Simulation summary

HISS predicts that H_i defect in amorphous In-Ga-Zn oxide, cation ratio In:Ga:Zn = 4:1:1 (realization no. 7 of the 174-atom cell, electron chemical potential at the CBM, atomic reference ½H$_2$) (remark: a learned potential made the glass; the activation energy is too high, to judge by measurements; corrected for the glass's own relaxation) has a lowest formation energy plus long-range migration barrier (charge +1) of 0.24 eV.
DFT-r2SCAN gives interstitial hydrogen in amorphous indium gallium oxide (In:Ga = 1:2) (realization no. 2 of the 180-atom cell, electron chemical potential at the CBM, atomic reference ½H$_2$) (remark: a learned potential made the glass; the activation energy is too high, to judge by measurements) a lowest formation energy plus long-range migration barrier (charge +1) of 0.28 eV.